Simulation summary

W$_2$MoCr (space group P4/mmm) was studied in DFT (r2SCAN), where its imaginary part of the interband dielectric function at 0.5 eV equals 54, its imaginary part of the interband dielectric function at 0.75 eV equals 98, its imaginary part of the interband dielectric function at 1 eV equals 60, its imaginary part of the interband dielectric function at 1.25 eV equals 40, its imaginary part of the interband dielectric function at 1.5 eV equals 30 and its imaginary part of the interband dielectric function at 2 eV equals 24. Within DFT (r2SCAN), Rh$_3$Ir$_3$Pt (space group R$\bar{3}$) is found to have an imaginary part of the interband dielectric function at 0.5 eV of 218, an imaginary part of the interband dielectric function at 0.75 eV of 97, an imaginary part of the interband dielectric function at 1 eV of 62, an imaginary part of the interband dielectric function at 1.25 eV of 52, an imaginary part of the interband dielectric function at 1.5 eV of 45 and an imaginary part of the interband dielectric function at 2 eV of 34. Within DFT (r2SCAN), La2Au2Sn (space group Immm) is found to have an imaginary part of the interband dielectric function at 3 eV of 9.0 and an imaginary part of the interband dielectric function at 5 eV of 9.4. ScMoAl (space group Amm2) was studied in DFT (r2SCAN), where its imaginary part of the interband dielectric function at 3 eV equals 14 and its imaginary part of the interband dielectric function at 5 eV equals 7.5. Within DFT (r2SCAN), BaPtZn$_2$Ga (space group Imm2) is found to have an imaginary part of the interband dielectric function at 3 eV of 7.9 and an imaginary part of the interband dielectric function at 5 eV of 4.1. Within DFT (r2SCAN), V$_2$RuGa (space group Immm) is found to have an imaginary part of the interband dielectric function at 0.5 eV of 74, an imaginary part of the interband dielectric function at 0.75 eV of 50, an imaginary part of the interband dielectric function at 1 eV of 37, an imaginary part of the interband dielectric function at 1.25 eV of 32, an imaginary part of the interband dielectric function at 1.5 eV of 26 and an imaginary part of the interband dielectric function at 2 eV of 28. NbCoAuZn (space group P4mm) was studied in DFT (r2SCAN), where its imaginary part of the interband dielectric function at 0.5 eV equals 50, its imaginary part of the interband dielectric function at 0.75 eV equals 38, its imaginary part of the interband dielectric function at 1 eV equals 43, its imaginary part of the interband dielectric function at 1.25 eV equals 35, its imaginary part of the interband dielectric function at 1.5 eV equals 26 and its imaginary part of the interband dielectric function at 2 eV equals 20. Ag6Au2Al (space group C2/m) was studied in DFT (r2SCAN), where its imaginary part of the interband dielectric function at 3 eV equals 4.2 and its imaginary part of the interband dielectric function at 5 eV equals 3.8. Cu$_3$MgTe$_4$ (space group P$\bar{4}$3m) was studied in DFT (r2SCAN), where its imaginary part of the interband dielectric function at 0.5 eV equals 84, its imaginary part of the interband dielectric function at 0.75 eV equals 27, its imaginary part of the interband dielectric function at 1 eV equals 8.4, its imaginary part of the interband dielectric function at 1.25 eV equals 4.1, its imaginary part of the interband dielectric function at 1.5 eV equals 2.2 and its imaginary part of the interband dielectric function at 2 eV equals 1.3. Within DFT (r2SCAN), Ag$_3$BiO$_4$ (space group P$\bar{4}$3n) is found to have an imaginary part of the interband dielectric function at 3 eV of 6.7 and an imaginary part of the interband dielectric function at 5 eV of 4.8. Within r2SCAN+rVV10, ordered La$_3$PtSe$_{1.5}$S$_{0.5}$ (space group C2/m) is found to have an imaginary part of the interband dielectric function at 0.5 eV of 59, an imaginary part of the interband dielectric function at 0.75 eV of 32, an imaginary part of the interband dielectric function at 1 eV of 18, an imaginary part of the interband dielectric function at 1.25 eV of 9.4, an imaginary part of the interband dielectric function at 1.5 eV of 7.0 and an imaginary part of the interband dielectric function at 2 eV of 3.3. Within r2SCAN+rVV10, YTe$_2$Se (space group Cmcm) is found to have an imaginary part of the interband dielectric function at 0.5 eV of 13, an imaginary part of the interband dielectric function at 0.75 eV of 16, an imaginary part of the interband dielectric function at 1 eV of 11, an imaginary part of the interband dielectric function at 1.25 eV of 5.0, an imaginary part of the interband dielectric function at 1.5 eV of 3.1 and an imaginary part of the interband dielectric function at 2 eV of 1.8. Sc$_2$MoGa$_5$ (space group I4mm) was studied in DFT (r2SCAN), where its imaginary part of the interband dielectric function at 3 eV equals 21 and its imaginary part of the interband dielectric function at 5 eV equals 12. Within DFT (r2SCAN), La$_{11}$Ni$_4$Ge$_6$ (space group C2/m) is found to have an imaginary part of the interband dielectric function at 3 eV of 13 and an imaginary part of the interband dielectric function at 5 eV of 8.0. Within DFT (r2SCAN), Y$_5$GeP$_4$ (space group I4/m) is found to have an imaginary part of the interband dielectric function at 0.5 eV of 18, an imaginary part of the interband dielectric function at 0.75 eV of 11, an imaginary part of the interband dielectric function at 1 eV of 15, an imaginary part of the interband dielectric function at 1.25 eV of 13, an imaginary part of the interband dielectric function at 1.5 eV of 11 and an imaginary part of the interband dielectric function at 2 eV of 8.0. Within DFT (r2SCAN), Y$_3$ScNi$_8$ (space group R3m) is found to have an imaginary part of the interband dielectric function at 3 eV of 12 and an imaginary part of the interband dielectric function at 5 eV of 7.5. Pd$_8$In$_2$Te (space group P4/mmm) was studied in DFT (r2SCAN), where its imaginary part of the interband dielectric function at 0.5 eV equals 34, its imaginary part of the interband dielectric function at 0.75 eV equals 61, its imaginary part of the interband dielectric function at 1 eV equals 62, its imaginary part of the interband dielectric function at 1.25 eV equals 63, its imaginary part of the interband dielectric function at 1.5 eV equals 43 and its imaginary part of the interband dielectric function at 2 eV equals 21. NbAgGa$_2$ (space group P4/mmm) was studied in DFT (r2SCAN), where its imaginary part of the interband dielectric function at 3 eV equals 15 and its imaginary part of the interband dielectric function at 5 eV equals 13. BiPd$_2$Te$_2$ (space group P6$_3$/mmc) was studied in r2SCAN+rVV10, where its imaginary part of the interband dielectric function at 0.5 eV equals 69, its imaginary part of the interband dielectric function at 0.75 eV equals 72, its imaginary part of the interband dielectric function at 1 eV equals 80, its imaginary part of the interband dielectric function at 1.25 eV equals 32, its imaginary part of the interband dielectric function at 1.5 eV equals 19 and its imaginary part of the interband dielectric function at 2 eV equals 18. Within DFT (r2SCAN), RaMgSi (space group P4/nmm) is found to have an imaginary part of the interband dielectric function at 3 eV of 17 and an imaginary part of the interband dielectric function at 5 eV of 4.7. Gd2SnH2 (space group I4/mmm) was studied in DFT (r2SCAN), where its imaginary part of the interband dielectric function at 3 eV equals 15 and its imaginary part of the interband dielectric function at 5 eV equals 6.8. Sr$_2$Zn$_3$Ga$_4$Al (space group P$\bar{4}$m2) was studied in DFT (r2SCAN), where its imaginary part of the interband dielectric function at 0.5 eV equals 49, its imaginary part of the interband dielectric function at 0.75 eV equals 26, its imaginary part of the interband dielectric function at 1 eV equals 14, its imaginary part of the interband dielectric function at 1.25 eV equals 13, its imaginary part of the interband dielectric function at 1.5 eV equals 17 and its imaginary part of the interband dielectric function at 2 eV equals 22. Within DFT (r2SCAN), Fe$_2$TiGe (space group P4/mmm) is found to have an imaginary part of the interband dielectric function at 3 eV of 14 and an imaginary part of the interband dielectric function at 5 eV of 9.7. Within DFT (r2SCAN), Sr$_2$MgPd$_3$As$_4$ (space group P$\bar{4}$m2) is found to have an imaginary part of the interband dielectric function at 3 eV of 7.3 and an imaginary part of the interband dielectric function at 5 eV of 7.4. Au$_4$Sn$_2$BiSb (space group I4/mmm) was studied in DFT (r2SCAN), where its imaginary part of the interband dielectric function at 0.5 eV equals 64, its imaginary part of the interband dielectric function at 0.75 eV equals 43, its imaginary part of the interband dielectric function at 1 eV equals 33, its imaginary part of the interband dielectric function at 1.25 eV equals 28, its imaginary part of the interband dielectric function at 1.5 eV equals 25 and its imaginary part of the interband dielectric function at 2 eV equals 24. Within DFT (r2SCAN), HoPdAs (space group Pnma) is found to have an imaginary part of the interband dielectric function at 3 eV of 15 and an imaginary part of the interband dielectric function at 5 eV of 8.8. ZrP$_2$Se (space group Pm) was studied in r2SCAN+rVV10, where its imaginary part of the interband dielectric function at 3 eV equals 12 and its imaginary part of the interband dielectric function at 5 eV equals 12. Ag$_2$InGa$_2$ (space group P6$_3$/mmc) was studied in DFT (r2SCAN), where its imaginary part of the interband dielectric function at 0.5 eV equals 68, its imaginary part of the interband dielectric function at 0.75 eV equals 33, its imaginary part of the interband dielectric function at 1 eV equals 31, its imaginary part of the interband dielectric function at 1.25 eV equals 40, its imaginary part of the interband dielectric function at 1.5 eV equals 45 and its imaginary part of the interband dielectric function at 2 eV equals 30. MgAl2 (space group I41/amd) was studied in DFT (r2SCAN), where its imaginary part of the interband dielectric function at 0.5 eV equals 132, its imaginary part of the interband dielectric function at 0.75 eV equals 84, its imaginary part of the interband dielectric function at 1 eV equals 56, its imaginary part of the interband dielectric function at 1.25 eV equals 39, its imaginary part of the interband dielectric function at 1.5 eV equals 34 and its imaginary part of the interband dielectric function at 2 eV equals 27. Within DFT (r2SCAN), Rh$_3$PtZn$_4$ (space group P4/mmm) is found to have an imaginary part of the interband dielectric function at 3 eV of 11 and an imaginary part of the interband dielectric function at 5 eV of 5.3. Within DFT (r2SCAN), Sr$_3$In$_4$Ga$_2$ (space group C2/m) is found to have an imaginary part of the interband dielectric function at 3 eV of 14 and an imaginary part of the interband dielectric function at 5 eV of 4.0. Within DFT (r2SCAN), Pd$_2$AuSb (space group Fm$\bar{3}$m) is found to have an imaginary part of the interband dielectric function at 0.5 eV of 38, an imaginary part of the interband dielectric function at 0.75 eV of 27, an imaginary part of the interband dielectric function at 1 eV of 18, an imaginary part of the interband dielectric function at 1.25 eV of 17, an imaginary part of the interband dielectric function at 1.5 eV of 11 and an imaginary part of the interband dielectric function at 2 eV of 17.